Simulation summary

According to transition-state theory on rev-vdW-DF2//r2SCAN+rVV10, the reaction [C4H9S]* + WOCl4 → Cl* + [C4H9S]WOCl3* at a full inhibitor layer of butanethiol (bound by BuSH → C4H9S* + ½ H2; 5.6 per nm²), less one molecule per cell, on bare TiN(100) (1.78 nm² cell, gas at 10 Pa) (remark: not checked against measurements; from a constrained structure, not a true saddle; other bonds change too; the reference layer relaxed to a lower form; the top may be a constrained point on the way into the layer; with estimated vibrations) has a log10 of the reverse rate constant in s⁻¹ (400 °C) of 5.6. According to transition-state theory on ωB97M-V//r2SCAN+rVV10, the reaction Hf(NEtMe)4 → HfC12H32N4(H)* (in which the surface's O-H bond parts, with what it took from the surface in brackets; Hf(NEtMe)4 = tetrakis(ethylmethylamido)hafnium) at a full inhibitor layer of ethanol (bound by EtOH + OH* → C2H5O* + H2O; 5.9 per nm²), less one molecule per cell, on amorphous HfO2 film surface with an areal OH density of 6.7/nm² (surface cell area 1.19 nm², p = 10 Pa) (remark: not checked against measurements; a product has no bond to the surface, and might desorb; an unconfirmed saddle; one patch of a glass that a learned potential made; with estimated vibrations) has a log10 of the reverse rate constant in s⁻¹ (250 °C) of 12.8. At the transition-state theory on r2SCAN+rVV10 level, the reaction TiBr4 → TiBr3* + Br* at a full inhibitor layer of (dimethylamino)trimethylsilane (bound by SiMe3(NMe2) → SiC5H14N* + ½ H2; 1.9 per nm²) on pristine Ru(0001) (surface cell area 1.57 nm², p = 10 Pa) (remark: not checked against measurements; from a constrained structure, not a true saddle; the inhibitors move aside, over an unknown barrier; the top may be a constrained point on the way into the layer; with estimated vibrations) shows a log10 of the reverse rate constant in s⁻¹ (400 °C) of -1.9. At the transition-state theory on rev-vdW-DF2//r2SCAN+rVV10 level, the reaction WOCl4 → WOCl3* + Cl* at a full inhibitor layer of butanethiol (bound by BuSH → C4H9S* + ½ H2; 6.1 per nm²) on pristine W(110) (surface cell area 1.48 nm², p = 10 Pa) (remark: not checked against measurements; from a constrained structure, not a true saddle; the inhibitors move aside, over an unknown barrier; the top may be a constrained point on the way into the layer; the top of the way in, as none of the reaction's own was located; with estimated vibrations) shows a log10 of the reverse rate constant in s⁻¹ (400 °C) of -7.1 and a log10 of the reaction probability per collision (400 °C) of -26.1. According to transition-state theory on optB88-vdW//r2SCAN+rVV10, the reaction HfCl4 → HfCl4 (which only trades Cl with the surface, and is left with no bond to it) on Cl-covered Cu(100) (θ = 0.5 ML, fourfold hollow, c(2×2)) (surface cell area 1.01 nm², p = 10 Pa) (remark: r2SCAN+rVV10 missed its lab check on sticking probabilities; a product has no bond to the surface, and might desorb) has a log10 of the reverse rate constant in s⁻¹ (250 °C) of 0.6.